Calculated properties

| Formula | Space group | Case | Theory | Computed bandgap [eV] |
|---|---|---|---|---|
| Sc4GaC2Bi | P-6m2 | (11-20) surface, 5.0 Å film | HSE06 | 0.00 |